Computed values

[DFT-HSE06] B3P2Bi (P3m1, No. 156): density of states within about 0.4 eV of the Fermi level = 0.051 states/eV per atom
[DFT-HSE06] CuAgZnSiSe4 (I-4, No. 82): electron effective mass = 0.15 electron masses
[DFT-r2SCAN] CaLa2PtN (P4/mmm): volume = 23.5 Å³ per atom
[DFT-PBEsol] TaAg2In (F-43m, No. 216): formation energy = 0.39 eV per atom
[PET-OMAD-S (machine-learned potential)] Ir4Mg4AlB (C2/m): formation energy = -0.45 eV per atom
[DFT-PBEsol] Ag4S3O3 (P1, No. 1), -2% (100) biaxial strain: volume = 16.1 Å³ per atom
[DFT (LDA)] In3Ga2AsSb4 (R3m, No. 160), ε = -2.25% along [0001], all other strain components zero: energy relative to the unstrained cell = 4.788 meV/atom, uniaxial stress, positive in tension = -2.309 GPa
[OFR2] NaTiFeBiO6 (R3, No. 146): magnetic moment = 0.31 μB per atom
[DFT-PBEsol] Au4In2Sn3BiSb2 (I-42m, No. 121): density of states within about 0.4 eV of the Fermi level = 0.430 states/eV per atom, shear modulus (Hill average) = 9.64 GPa, Young's modulus (Hill average) = 27.75 GPa, highest zone-centre vibration of the computed cell = 140.6 cm⁻¹, energy of mixing from Au2InSn2Sb and Au2InBi2Sb in the P-4m2 structure = -1.483 meV/atom, Poisson's ratio (Hill average) = 0.440
[DFT-r2SCAN] Ni2In3 (P-3m1), +2% biaxial strain in the (11-20) plane: calculated band gap = 0.00 eV
[DFT-HSE06] Cs4BiAsSb4 (Fmm2), on the lattice of Fr4BiAsSb4: calculated band gap = 0.70 eV
[MACE-MPA-0 (machine-learned potential)] Cd2HgSe3 (Cc, No. 9), -1.5% (001) biaxial strain: volume = 30.0 Å³ per atom